Calculated properties

A vacancy of Al in alpha-Al2O3 (space group R-3c) (charge -1, spin 1, about C1 symmetry, nucleus: O with 3 Al at 1.76 to 1.86 Å, 2.82 Å from the atom with the most spin) was studied in PBEsol on HSE06 geometries, where its isotropic hyperfine parameter a for ¹⁷O equals -2.66 MHz, its anisotropic ¹⁷O hyperfine coupling constant b (A∥ = a + 2b) equals -6.99 MHz, its C_Q(¹⁷O) equals 1.37 MHz and its atomic spin population (Voronoi partitioning) equals 0.090 electrons. Co in an interstitial position (Co_i) in monoclinic HfO2 (charge +1, spin 1, about Ci symmetry, nucleus: O with 4 Hf at 2.17 to 2.27 Å, 2.61 Å from the atom with the most spin, mean of 2 alike) was studied in PBEsol on HSE06 geometries, where its isotropic hyperfine parameter a for ¹⁷O equals -7.56 MHz, its anisotropic ¹⁷O hyperfine coupling constant b (A∥ = a + 2b) equals -2.41 MHz, its C_Q(¹⁷O) equals 1.17 MHz and its atomic spin population (Voronoi partitioning) equals 0.025 electrons. Ga on Zn's site next to N on O's site in InGaZnO4 (space group P2/m) (Ga and Zn ordered in rows, charge +1, spin 1/2, on the O site with 2 Ga and 2 Zn at a mean 2.03 Å, about Cs symmetry, nucleus: O with 2 Ga at 1.89 to 2.17 Å and 2 Zn at 1.96 to 1.99 Å, 2.79 Å from the atom with the most spin, mean of 2 alike) was studied in hybrid DFT (HSE06), where its isotropic hyperfine parameter a for ¹⁷O equals -11.3 MHz, its anisotropic ¹⁷O hyperfine coupling constant b (A∥ = a + 2b) equals -5.53 MHz, its atomic spin population (Voronoi partitioning) equals 0.029 electrons, its s-projected spin magnetization within the atom's PAW sphere equals 0.002 electrons and its p-projected spin magnetization within the atom's PAW sphere equals 0.026 electrons. Interstitial O in cubic Y2O3 (space group Ia-3) (charge +1, spin 1/2, about C1 symmetry, nucleus: O with 1 O at 1.32 Å and 3 Y at 2.29 to 2.97 Å, part of the defect and with the most spin) was studied in DD-PBE0 on HSE06 geometries, where its isotropic hyperfine parameter a for ¹⁷O equals -46.0 MHz, its anisotropic ¹⁷O hyperfine coupling constant b (A∥ = a + 2b) equals -94.6 MHz, its C_Q(¹⁷O) equals 15.2 MHz and its atomic spin population (Voronoi partitioning) equals 0.533 electrons. Within DD-PBE0 on HSE06 geometries, Fe on In's site in bixbyite In2O3 (space group Ia-3) (charge 0, spin 5/2, on the In site with 6 O at a mean 2.19 Å, about C2 symmetry, nucleus: O with 1 Fe at 2.09 Å and 3 In at 2.16 to 2.24 Å, 2.09 Å from the atom with the most spin, mean of 2 alike) is found to have an isotropic hyperfine parameter a for ¹⁷O of -10.9 MHz, an anisotropic ¹⁷O hyperfine coupling constant b (A∥ = a + 2b) of -2.79 MHz, a C_Q(¹⁷O) of 1.85 MHz and an atomic spin population (Voronoi partitioning) of 0.107 electrons. Within r2SCAN on HSE06 geometries, the N–N complex (N_O–N_O) in α-quartz SiO2 (charge -1, spin 1/2, about C1 symmetry, nucleus: O with 2 Si at 1.60 to 1.63 Å, 2.68 Å from the atom with the most spin) (remark: HSE06, which gave the structure, may spread the hole too far; in a test radical the isotropic part was over 25% off the all-electron value) is found to have an isotropic hyperfine parameter a for ¹⁷O of -13.4 MHz and an anisotropic ¹⁷O hyperfine coupling constant b (A∥ = a + 2b) of -4.24 MHz. An oxygen divacancy (Va_O–Va_O) in hexagonal La2O3 (space group P-3m1, No. 164) (charge +1, spin 1/2, on the O site with 6 La at a mean 2.73 Å and the O site with 4 La at a mean 2.39 Å, about Cs symmetry, nucleus: O with 6 La at 2.59 to 2.82 Å, 2.59 Å from the atom with the most spin) was studied in r2SCAN on HSE06 geometries (remark: in a test radical the isotropic part was over 25% off the all-electron value), where its isotropic hyperfine parameter a for ¹⁷O equals -6.51 MHz and its anisotropic ¹⁷O hyperfine coupling constant b (A∥ = a + 2b) equals -1.01 MHz. The vacancy–Al complex (Va_O–Al_Ti) in rutile (TiO2) (charge 0, spin 1/2, about C1 symmetry, nucleus: O with 2 Ti at 1.81 to 2.08 Å and 1 Al at 1.86 Å, 2.08 Å from the atom with the most spin) was studied in DD-PBE0 on HSE06 geometries, where its isotropic hyperfine parameter a for ¹⁷O equals 2.90 MHz, its anisotropic ¹⁷O hyperfine coupling constant b (A∥ = a + 2b) equals -0.99 MHz, its C_Q(¹⁷O) equals 1.88 MHz and its atomic spin population (Voronoi partitioning) equals 0.009 electrons. H in an interstitial position (H_i) in Si2N2O (space group Cmc2_1, No. 36) (charge 0, spin 1/2, about Cs symmetry, nucleus: O with 2 Si at 1.62 Å, 2.34 Å from the atom with the most spin) was studied in hybrid DFT (HSE06) (remark: this charge is never the stable one), where its isotropic hyperfine parameter a for ¹⁷O equals -22.4 MHz, its anisotropic ¹⁷O hyperfine coupling constant b (A∥ = a + 2b) equals -5.30 MHz, its C_Q(¹⁷O) equals -5.42 MHz, its EFG asymmetry (V_xx − V_yy)/V_zz equals 0.14, its atomic spin population (Voronoi partitioning) equals 0.029 electrons and its s-projected spin magnetization within the atom's PAW sphere equals 0.003 electrons. N incorporated on the O sublattice (N_O) in beta-Ga2O3 (charge 0, spin 1/2, on the O site with 3 Ga at a mean 1.87 Å, about Cs symmetry, nucleus: O with 3 Ga at 1.84 to 1.95 Å, 2.99 Å from the atom with the most spin, mean of 2 alike) was studied in PBEsol on HSE06 geometries, where its isotropic hyperfine parameter a for ¹⁷O equals -0.21 MHz, its anisotropic ¹⁷O hyperfine coupling constant b (A∥ = a + 2b) equals -2.45 MHz, its C_Q(¹⁷O) equals 5.14 MHz and its atomic spin population (Voronoi partitioning) equals 0.013 electrons. Within r2SCAN on HSE06 geometries, C on O's site in monoclinic ZrO2 (space group P21/c) (charge +3, spin 1/2, on the O site with 3 Zr at a mean 2.09 Å, about C1 symmetry, nucleus: O with 4 Zr at 2.11 to 2.32 Å, 4.22 Å from the atom with the most spin) (remark: in a test radical the isotropic part was over 25% off the all-electron value) is found to have an isotropic hyperfine parameter a for ¹⁷O of -7.60 MHz and an anisotropic ¹⁷O hyperfine coupling constant b (A∥ = a + 2b) of -2.28 MHz. Within PBEsol on HSE06 geometries, Ge on Hf's site in HfSiO4 (space group I41/amd) (charge -1, spin 1/2, about C2v symmetry, nucleus: O with 1 Si at 1.62 Å, 1 Ge at 2.17 Å and 1 Hf at 2.18 Å, 2.17 Å from the atom with the most spin, mean of 2 alike) (remark: this charge is never the stable one) is found to have an isotropic hyperfine parameter a for ¹⁷O of -83.2 MHz, an anisotropic ¹⁷O hyperfine coupling constant b (A∥ = a + 2b) of -12.3 MHz, a C_Q(¹⁷O) of 3.36 MHz and an atomic spin population (Voronoi partitioning) of 0.084 electrons.